Computed values

| Crystal | Symmetry | Case | Functional | Remark | Result |
|---|---|---|---|---|---|
| α-quartz SiO₂ | P3₂21 | complex of a Ge dopant on a Si site and a C dopant on a Si site, spin magnetic moments of 1 and 0 μB in charge states +1 and 0, respectively | DD-r2SCAN | such values missed their lab check | energy released on relaxing charge state +1 from the equilibrium geometry of charge state 0 to its own 2.46 eV; energy released on relaxing charge state 0 from the equilibrium geometry of charge state +1 to its own 3.12 eV |
| silicon vacancy (V_Si) near the interface of SiO₂ with (001)-oriented Si₀.₇₅Ge₀.₂₅ coherently strained to silicon | - | interface 1, 5.0 Å into the Si₀.₇₅Ge₀.₂₅ layer, first shell 1 Ge + 3 Si, EF at the VBM (Si₀.₇₅Ge₀.₂₅), μ_Si from elemental Si | HISS | one site in one model; not converged with the cell's size; not checked against measurements | formation energy, charge state +1 3.75 eV; formation energy, charge state -1 4.52 eV |
| zinc-blende GaP | - | Li dopant on a Ga site, charge -1, spin 1/2, about C3v symmetry, nucleus: P with 3 Ga at 2.34 Å and 1 Li at 2.54 Å, with the most spin | HSE | the isotropic part lacks core polarization | ³¹P A-tensor principal component of least magnitude -23.9 MHz; median-magnitude eigenvalue of A(³¹P) -23.9 MHz; ³¹P A-tensor principal component of greatest magnitude 473 MHz |
| bilayer of ZrSSe (S-Zr-Se from the bottom) on ZrSSe (Se-Zr-S from the bottom) in AcB CbA stacking | - | stacking order: bottom → top, anions: uppercase | optB86b-vdW | not checked against measurements | VBM relative to the vacuum level above -5.945 eV; conduction band edge with respect to the vacuum level above the slab -5.496 eV |